{"formula": "Si(100)(2×1)-F, one F atop each dimer atom", "case": "etch step (*Si)2SiF2 + HF(g) → (*Si)SiF3 + *SiH (HF breaking the Si-Si back bond; once the site has reacted with 1 F2), surface area of 1.18 nm² per cell", "xc": "transition-state theory on rev-vdW-DF2//r2SCAN+rVV10", "remark": "r2SCAN+rVV10 missed its lab check on barriers", "log10(rate/s⁻¹) per free site, from the gas at 1 Torr and 25 °C": -14.6, "log10(rate/s⁻¹) per free site, from the gas at 1 Torr and 250 °C": -7.2, "log10(rate/s⁻¹) per free site, from the gas at 1 Torr and 600 °C": -3.2, "log10 of the kinetic constant in s⁻¹ for the adsorbed molecule passing over the barrier at 25 °C": -9.0, "log10 of the kinetic constant in s⁻¹ for the adsorbed molecule passing over the barrier at 250 °C": 0.0}
{"formula": "α-cristobalite SiO2(101) with 4.9 Si-H per nm²", "case": "etch step (*O)3SiH + H2O(g) → (*O)3Si(OH) + H2(g) (H2O replacing H), simulation cell of 1.63 nm²", "xc": "transition-state theory on rev-vdW-DF2//r2SCAN+rVV10", "remark": "r2SCAN+rVV10 missed its lab check on barriers", "log10(r/s⁻¹) for barrier crossing per vacant site from the gas at 1 Torr and 25 °C": -19.6, "log10(r/s⁻¹) for barrier crossing per vacant site from the gas at 1 Torr and 250 °C": -10.3, "log10(r/s⁻¹) for barrier crossing per vacant site from the gas at 1 Torr and 600 °C": -5.2, "log base 10 of the per-second reaction rate constant of the adsorbed species at 25 °C": -13.3, "log base 10 of the per-second reaction rate constant of the adsorbed species at 250 °C": -2.9}